First-principles data

- PbCs2I2At2 (I4/mmm, tetragonal), 1.5 GPa: DFT (r2SCAN) lowest optical phonon at the zone centre (negative if imaginary) 13.51 cm⁻¹, mean electronic relative permittivity 4.553, long-wavelength refractive index (mean over directions) 2.134